Calculated properties

At the r2SCAN meta-GGA level, FeGa2S4 (iron thiogallate) (P-42m, #111) (on the lattice of FeGa2Se4) (remark: without LO-TO splitting) shows a highest-frequency Γ mode without LO–TO splitting of 307 cm⁻¹.